First-principles data

Task: estimate the BLYP result for Ba3HfF10 (Pmmm) (on the lattice of Pb3HfF10) (remark: doubtful).
Answer: m_h* (harmonic average over directions) 2.056 m₀

Q: What does PBE+D3(BJ) give for antimony(III) sulfide (No. 166) (remark: doubtful: the gap is so narrow that the bands may be inverted)?
A: The m_h* (harmonic average over directions) is 0.258 m₀.

Q: What does PBEsol give for Sr5OSe4 (No. 139)?
A: The m_h* (harmonic average over directions) is 0.448 m₀.

Task: estimate the rSCAN result for a sheet of CdBr2 (on the lattice of CdCl2).
Answer: m_h* (harmonic average over directions) 0.701 m₀

Task: estimate the PBEsol result for Nb2TaK3O9 (No. 8) (+3% biaxial strain in the (001) plane, other dimensions held) (remark: doubtful).
Answer: m_h* (harmonic average over directions) 1.692 m₀

Task: estimate the PBEsol result for Zr2BiLiO6 (No. 25) (remark: doubtful).
Answer: m_h* (harmonic average over directions) 1.579 m₀

Task: estimate the PBEsol result for AlGaIn2O6 (No. 187).
Answer: m_h* (harmonic average over directions) 1.808 m₀

Task: estimate the PBE result for ferroelectric orthorhombic hafnium dioxide (+3% shear strain between [100] and [010]).
Answer: m_h* (harmonic average over directions) 2.101 m₀

Task: estimate the PBE result for HgTiO3 (R-3c) (+1% uniaxial strain along [1-100]).
Answer: m_h* (harmonic average over directions) 3.877 m₀

Task: estimate the GFN1-xTB (tight binding) result for h-boron nitride (No. 194) (+3.38% shear strain between [11-20] and [1-100]) (remark: doubtful).
Answer: m_h* (harmonic average over directions) 1.256 m₀

Q: What does PBEsol give for Al2Ga2SiO8 (No. 8) (+0.75% biaxial strain in the (001) plane)?
A: The m_h* (harmonic average over directions) is 3.481 m₀, the elastic strain energy is 1.079 meV atom⁻¹ and the average in-plane stress (tensile positive) is 2.657 GPa.

Task: estimate the PW91 result for Sr2TiSnO6 (P4/m) (on the lattice of Sr2HfSnO6).
Answer: m_h* (harmonic average over directions) 1.171 m₀